Calculated properties

PBE gives monoclinic Cd₃Zn₃S₅Se (space group Cm) a mean electron effective mass of 0.14 electron masses. PBE predicts that monoclinic calcium bromide chloride (space group P2/m) has a mean electron effective mass of 0.71 electron masses. PBE gives tetragonal PbGeO₄ (space group I4₁md) (fixed PbSiO₄ cell) (remark: doubtful: the gap is so narrow that the bands may be inverted) a mean electron effective mass of 0.14 electron masses. PBE+D3(BJ) gives trigonal HgCd₃S₄ (space group P3m1) a mean electron effective mass of 0.08 electron masses. r2SCAN predicts that tetragonal Cs₂PbZnBr₆ (space group P4/mmm) has a mean electron effective mass of 0.36 electron masses. PBEsol predicts that rhombohedral TiGeO₄ (space group R-3m) (fixed SnGeO₄ cell) has a mean electron effective mass of 1.70 electron masses. rev-vdW-DF2 gives orthorhombic TiF₂Cl₂ (space group Cmmm) (+1% (010) biaxial strain, out-of-plane dimension fixed) (remark: doubtful) a mean electron effective mass of 1.52 electron masses. Experiment gives BaTiO3 (P4mm) an electron mass of 6.5 m_e (n-type). SCAN gives rhombohedral barium titanate ((10-10)-plane biaxial strain: -0.8%) a mean electron effective mass of 1.17 electron masses. r2SCAN predicts that orthorhombic AlPb₂NbO₆ (space group Pmm2) (remark: doubtful) has a mean electron effective mass of 1.12 electron masses. PBE predicts that an atomically thin sheet of tin selenide (remark: doubtful: the cell's symmetry or starting geometry may have kept it from a lower structure) has a mean electron effective mass of 0.10 electron masses. GFN1-xTB (tight binding) predicts that AlB3N4 (space group Imm2) (at 1.5 GPa) has a mean electron effective mass of 0.92 electron masses. PBEsol gives orthorhombic SnHfSi₂O₈ (space group Pmmm) a mean electron effective mass of 0.45 electron masses. PBEsol gives rhombohedral Al₈P₃As₅ (space group R3m) ((0001)-plane biaxial strain: +2%) a mean electron effective mass of 0.34 electron masses. LDA predicts that monoclinic Al₄Te₂SeS (space group Pm) ((100)-plane biaxial strain: -0.5%) (remark: doubtful) has a mean electron effective mass of 0.59 electron masses. rSCAN predicts that hexagonal TiSiC₂ (space group P6₃mc) has a mean electron effective mass of 0.38 electron masses. PBEsol gives tetragonal Ga₂S₂Te (space group I4₁md) ((001)-plane biaxial strain: +1.6%) a mean electron effective mass of 0.40 electron masses. LDA gives rhombohedral Ga₅P₃As₂ (space group R3m) a mean electron effective mass of 0.05 electron masses. PBE+D3(BJ) predicts that PbFCl-type BaFI (-2.25% strain along the [110] axis, no transverse cell relaxation) has a mean electron effective mass of 0.44 electron masses. PBE predicts that rhombohedral GaYN₂ (space group R3m) has a mean electron effective mass of 0.14 electron masses. PBE predicts that trigonal GeSi₅ (space group P3m1) (-2% uniaxial deformation along [0001]) has a mean electron effective mass of 0.29 electron masses. WC gives matlockite (PbFCl) (space group P4/nmm) a mean electron effective mass of 0.45 electron masses. revTPSS predicts that trigonal lanthanum lutetium oxide (space group P3m1) (remark: doubtful) has a mean electron effective mass of 1.61 electron masses. r2SCAN gives rhombohedral Mg₄CdTe₅ (space group R3m) a mean electron effective mass of 0.18 electron masses. r2SCAN gives monoclinic YScIn₂N₄ (space group Cm) a mean electron effective mass of 0.18 electron masses.